Computed values

Task: estimate the r²SCAN result for CuRuY in #74 ((001)-plane biaxial strain: +2%, cell clamped out of plane).
Answer: average nearest-neighbour interatomic distance 2.764 Å, distance from ruthenium to the closest atom in its first coordination shell 2.627 Å and first-shell Ru bond distance (max.) 2.681 Å